Simulation summary

Formula, Symmetry, Method, Interband ε2 (0.5 eV), Interband ε2 (0.75 eV), Interband ε2 (1 eV), Interband ε2 (1.25 eV), Interband ε2 (1.5 eV), Interband ε2 (2 eV)
Li5Hg4Pb, P4/mmm, r2SCAN, 81, 58, 35, 21, 15, 12
Mg2Pt5Cu, I4/mmm, r2SCAN, 64, 44, 27, 24, 25, 21
PdAuZn4, C2/m, r2SCAN, 33, 21, 24, 20, 12, 11
Nb3Al3C, Fd-3m, r2SCAN, 43, 40, 40, 42, 26, 22